Simulation summary

vdW-DF predicts that the tetragonal Cu$_{4}$Pt$_{5}$W(110) surface (P4/mmm) (7.8-Å-thick slab) has an electron work function of 5.04 eV.
hybrid DFT (HSE06) gives SrRh2 (P63/mmc) an electronic DOS in a window of about ±0.4 eV centered on the Fermi energy of 0.637 states/eV per atom.
DFT (PBEsol) predicts that a neutral As vacancy in La2PAs (P4/mmm) (32-atom cell) has an average displacement of first-nearest-neighbor atoms away from the defect site of 0.062 angstrom and a largest atomic shift in the host crystal of 0.065 angstrom.
PET-OMat-S+D3(BJ) (machine-learned potential) gives Rh substituting for Si in CdI2-type SiS2 (P-3m1) (1 in 9) a substitution energy E$_{sub}$ of 0.56 eV.
hybrid DFT (HSE06) gives a neutral vacant Bi site (VBi) in orthorhombic BiCs$_{2}$Li (Cmcm) (calculated in a cell of 32 atoms) (remark: doubtful) a theoretical maximum bandgap in the neighbourhood of the Fermi energy of 0.646 eV and a total spin moment per cell of 1 μ_B.
DFT (r2SCAN) gives the rhombohedral Co$_{2}$IrPt(11$\bar{2}$0) surface (R$\bar{3}$m) (5.3-Å-thick slab) a magnetic moment of 1.38 μB/atom.
DFT (r2SCAN) gives neutral S on the Se site (SSe) (site 3 of 3) in monoclinic SSeZn$_{2}$ (Pm) (calculated in a cell of 24 atoms) an average displacement of first-nearest-neighbor atoms away from the defect site of -0.076 angstrom and a largest atomic shift in the host crystal of 0.094 angstrom.
DFT (PBEsol) gives orthorhombic Cu$_{2}$GaPt$_{5}$ (Pbam) a volume of 14.0 A^3/atom.
hybrid DFT (HSE06) predicts that a Cl atom occupying an I lattice site (ClI) in rhombohedral BrIPb (R$\bar{3}$m) (sublattice concentration 1/8) has a theoretical maximum bandgap in the neighbourhood of the Fermi energy of 2.982 eV and a theoretical gap between the highest occupied and lowest unoccupied levels of 2.982 eV.
optB88-vdW gives monoclinic Al$_{3}$Ru$_{8}$Ti$_{5}$ (P2/m) an electronic DOS in a window of about ±0.4 eV centered on the Fermi energy of 0.444 states/eV per atom.
DFT (PBEsol) predicts that the tetragonal InRuSc(110) surface (I4mm) (9.5-Å-thick slab) has an electron work function of 4.21 eV.
DFT (LDA) predicts that the trigonal Ga$_{2}$Mn$_{2}$Sn(0001) surface (P$\bar{3}$m1) (5.0-Å-thick slab) has an electron work function of 4.85 eV.
PET-OMAD-S (machine-learned potential) predicts that the tetragonal Cd$_{2}$InNaS$_{4}$(100) surface (I$\bar{4}$2m) (6.0-Å-thick slab) has a surface energy of 0.54 J/m2.
HLE17 gives an Al atom occupying a Si lattice site (AlSi) (next to 3 Hf, 1 Si and 5 Ti) in monoclinic Hf$_{2}$Si$_{4}$Ti$_{3}$ (P2$_{1}$/c) (doped with 12.5% aluminum) an electronic DOS in a window of about ±0.4 eV centered on the Fermi energy of 0.726 states/eV per atom.
DFT (r2SCAN) gives tetragonal Cd$_{3}$S$_{4}$Se$_{2}$Zn$_{3}$ (P$\bar{4}$m2) a unit-cell parameter a of 4.021 angstrom and a c of 17.36 angstrom.
optPBE-vdW predicts that a neutral Se interstitial (Se$_{i}$) in triclinic Cr$_{2}$MnSe$_{4}$ (P$\bar{1}$) (28-atom cell, chemical potentials of the pure elements) (remark: doubtful: it includes the strain energy of another functional's geometry) has an energy of formation of 3.64 eV.